Calculated properties

Crystal	Case	Functional	Remark	Initial-state Zn 1s binding-energy shift (relative to its element's mean in the defect-free film) [eV]	Initial-state Zn 1s binding-energy shift (relative to the same atom without the defect) [eV]
amorphous ternary oxide containing gallium and zinc in a mole ratio of 1 to 2	Zn atom (with a share of the trapped electrons; neighbours O at 1.98, 2.10 and 2.16 Å; nearest metal Zn at 2.37 Å; 3.68 Å from the defect) at interstitial H (charge -1; as a hydroxyl; nearest metals Ga at 2.3 Å, Zn at 2.4 Å, Ga at 2.6 Å, Ga at 2.7 Å and Zn at 2.8 Å)	r2SCAN	not checked against measurements; a learned potential made the glass; it may ionize in a larger cell; metals trap two of the electrons, and in HSE06 such forms are almost never as stable as charge +1; without the cell's charged background, about 0.2 eV higher per unit of positive charge; with the core hole its sign may differ	0.16	-0.27
amorphous ternary oxide containing indium and zinc in a mole ratio of 1 to 5	Zn atom (bonded to 4 O; 3.84 Å from the defect) at interstitial H (charge -1; as a hydroxyl; nearest metals Zn at 2.4 Å, Zn at 2.6 Å, Zn at 2.7 Å, Zn at 2.9 Å and Zn at 3.0 Å)	r2SCAN	not checked against measurements; a learned potential made the glass; it may ionize in a larger cell; metals trap two of the electrons, and in HSE06 such forms are almost never as stable as charge +1; without the cell's charged background, about 0.2 eV higher per unit of positive charge; with the core hole its sign may differ	-0.27	-0.10